formula, symmetry, case, method, remark, result
SrNi₃Ge₂, #194, r²SCAN geometry, LAK, -, ballistic conductance per area (across the (0001) plane) 0.136 ×10¹⁵ S/m²; ballistic conductance per area (across the (10-10) plane) 0.719 ×10¹⁵ S/m²; ballistic conductance per area (across the (11-20) plane) 0.700 ×10¹⁵ S/m²; ballistic conductance per area (across the (10-11) plane) 0.699 ×10¹⁵ S/m²
rock-salt LaS, -, r²SCAN geometry, DFT-r2SCAN, "without dispersion, so weakly bound layers or chains may lie too far apart", ballistic conductance per area (across the (001) plane) 0.640 ×10¹⁵ S/m²; ballistic conductance per area (across the (110) plane) 0.662 ×10¹⁵ S/m²; ballistic conductance per area (across the (111) plane) 0.672 ×10¹⁵ S/m²
K, #63, r2SCAN-optimized geometry with lattice parameters a < b < c, DFT-r2SCAN, in the main functional it relaxed into a higher symmetry, ballistic conductance per area (across the (111) plane) 0.326 ×10¹⁵ S/m²
NiGe₂, #64, "r2SCAN-relaxed structure, c < b < a", r2SCAN with spin–orbit coupling, -, ballistic conductance per area (across the (001) plane) 0.633 ×10¹⁵ S/m²; ballistic conductance per area (across the (100) plane) 0.393 ×10¹⁵ S/m²; ballistic conductance per area (across the (010) plane) 0.637 ×10¹⁵ S/m²; ballistic conductance per area (across the (110) plane) 0.616 ×10¹⁵ S/m²; ballistic conductance per area (across the (101) plane) 0.620 ×10¹⁵ S/m²; ballistic conductance per area (across the (011) plane) 0.670 ×10¹⁵ S/m²
NiPdP, #189, r²SCAN geometry, r2SCAN with spin–orbit coupling, -, ballistic conductance per area (across the (0001) plane) 0.609 ×10¹⁵ S/m²; ballistic conductance per area (across the (10-10) plane) 0.579 ×10¹⁵ S/m²; ballistic conductance per area (across the (11-20) plane) 0.596 ×10¹⁵ S/m²; ballistic conductance per area (across the (10-11) plane) 0.591 ×10¹⁵ S/m²
TaRuTe₄, #31, r2SCAN-optimized geometry with lattice parameters a < b < c, DFT-HSE06, "without dispersion, so weakly bound layers or chains may lie too far apart", ballistic conductance per area (across the (001) plane) 0.0569 ×10¹⁵ S/m²; ballistic conductance per area (across the (100) plane) 0.266 ×10¹⁵ S/m²; ballistic conductance per area (across the (010) plane) 0.0649 ×10¹⁵ S/m²; ballistic conductance per area (across the (110) plane) 0.255 ×10¹⁵ S/m²; ballistic conductance per area (across the (101) plane) 0.257 ×10¹⁵ S/m²; ballistic conductance per area (across the (011) plane) 0.0647 ×10¹⁵ S/m²
ScPdSi, #62, "DFT-r2SCAN optimised structure, b_0 < a_0 < c_0", LAK, -, ballistic conductance per area (across the (001) plane) 0.290 ×10¹⁵ S/m²; ballistic conductance per area (across the (100) plane) 0.314 ×10¹⁵ S/m²; ballistic conductance per area (across the (010) plane) 0.618 ×10¹⁵ S/m²; ballistic conductance per area (across the (110) plane) 0.542 ×10¹⁵ S/m²; ballistic conductance per area (across the (101) plane) 0.323 ×10¹⁵ S/m²; ballistic conductance per area (across the (011) plane) 0.561 ×10¹⁵ S/m²
TaTe4, P4/mcc, r2SCAN structure, DFT-PBEsol, "without dispersion, so weakly bound layers or chains may lie too far apart", ballistic conductance per area (across the (001) plane) 0.252 ×10¹⁵ S/m²; ballistic conductance per area (across the (100) plane) 0.121 ×10¹⁵ S/m²; ballistic conductance per area (across the (110) plane) 0.121 ×10¹⁵ S/m²; ballistic conductance per area (across the (101) plane) 0.204 ×10¹⁵ S/m²; ballistic conductance per area (across the (111) plane) 0.180 ×10¹⁵ S/m²
LaPt, #63, "r2SCAN cell and atomic positions, with b > c > a", LAK, -, ballistic conductance per area (across the (001) plane) 0.793 ×10¹⁵ S/m²; ballistic conductance per area (across the (100) plane) 0.631 ×10¹⁵ S/m²; ballistic conductance per area (across the (010) plane) 0.548 ×10¹⁵ S/m²; ballistic conductance per area (across the (110) plane) 0.640 ×10¹⁵ S/m²; ballistic conductance per area (across the (101) plane) 0.746 ×10¹⁵ S/m²; ballistic conductance per area (across the (011) plane) 0.759 ×10¹⁵ S/m²
CaIn, #139, r²SCAN geometry, DFT-PBEsol, -, ballistic conductance per area (across the (001) plane) 0.501 ×10¹⁵ S/m²; ballistic conductance per area (across the (100) plane) 0.234 ×10¹⁵ S/m²; ballistic conductance per area (across the (110) plane) 0.253 ×10¹⁵ S/m²; ballistic conductance per area (across the (101) plane) 0.419 ×10¹⁵ S/m²; ballistic conductance per area (across the (111) plane) 0.383 ×10¹⁵ S/m²
NiAs-type RhTe, -, r²SCAN geometry, DFT-HSE06, -, ballistic conductance per area (across the (0001) plane) 0.895 ×10¹⁵ S/m²; ballistic conductance per area (across the (10-10) plane) 0.561 ×10¹⁵ S/m²; ballistic conductance per area (across the (11-20) plane) 0.578 ×10¹⁵ S/m²; ballistic conductance per area (across the (10-11) plane) 0.648 ×10¹⁵ S/m²
CoSn-type RhPb, -, -, DFT-r2SCAN, not checked against measurements; the lattice has imaginary phonons at 295 K in one or more functionals, ballistic conductance per area (across the (0001) plane) 0.837 ×10¹⁵ S/m²; ballistic conductance per area (across the (10-10) plane) 0.238 ×10¹⁵ S/m²; ballistic conductance per area (across the (11-20) plane) 0.243 ×10¹⁵ S/m²; ballistic conductance per area (across the (10-11) plane) 0.636 ×10¹⁵ S/m²; ballistic conductance per area (mean over all planes) 0.482 ×10¹⁵ S/m²
LaAu, #63, "r2SCAN cell and atomic positions, with b > c > a", LAK, -, ballistic conductance per area (across the (111) plane) 0.475 ×10¹⁵ S/m²
TaPd₂, #71, r2SCAN-optimized geometry with lattice parameters a < b < c, DFT-r2SCAN, -, ballistic conductance per area (across the (001) plane) 0.496 ×10¹⁵ S/m²; ballistic conductance per area (across the (100) plane) 0.922 ×10¹⁵ S/m²; ballistic conductance per area (across the (010) plane) 0.892 ×10¹⁵ S/m²; ballistic conductance per area (across the (110) plane) 0.905 ×10¹⁵ S/m²; ballistic conductance per area (across the (101) plane) 0.907 ×10¹⁵ S/m²; ballistic conductance per area (across the (011) plane) 0.838 ×10¹⁵ S/m²
Mg₂Ir₅AlB₂, #127, r²SCAN geometry, r2SCAN with spin–orbit coupling, -, ballistic conductance per area (across the (001) plane) 0.617 ×10¹⁵ S/m²; ballistic conductance per area (across the (100) plane) 0.293 ×10¹⁵ S/m²; ballistic conductance per area (across the (110) plane) 0.284 ×10¹⁵ S/m²; ballistic conductance per area (across the (101) plane) 0.590 ×10¹⁵ S/m²; ballistic conductance per area (across the (111) plane) 0.570 ×10¹⁵ S/m²
SrPdCd2, Cmcm, "r2SCAN structure, axes a < c < b", r2SCAN with spin–orbit coupling, -, ballistic conductance per area (across the (001) plane) 0.547 ×10¹⁵ S/m²; ballistic conductance per area (across the (100) plane) 0.476 ×10¹⁵ S/m²; ballistic conductance per area (across the (010) plane) 0.311 ×10¹⁵ S/m²; ballistic conductance per area (across the (110) plane) 0.477 ×10¹⁵ S/m²; ballistic conductance per area (across the (101) plane) 0.515 ×10¹⁵ S/m²; ballistic conductance per area (across the (011) plane) 0.492 ×10¹⁵ S/m²